DFT results

HSE06 hybrid DFT gives a-In-Ga-Zn-O (In:Ga:Zn = 4:2:3) containing an F_i defect (site of a twofold-coordinated fluoride anion at charge -1, F–In distances of 2.09 and 2.09 Å, Fermi energy at the conduction band edge, with respect to ½F₂) (remark: a learned potential made the glass; not checked against measurements; one site in one model; includes a lasting rearrangement of the glass) an E_form, charge state -1 of -3.99 eV.